DFT results

- InGeTe3 (R-3): r2SCAN density 5.66 g/cm³, energy above competing phases -34 meV/atom, cohesive energy 2.90 eV/atom
- zinc cadmium thiocyanate (C2): r2SCAN density 1.60 g/cm³, energy above competing phases 317 meV/atom, cohesive energy 4.51 eV/atom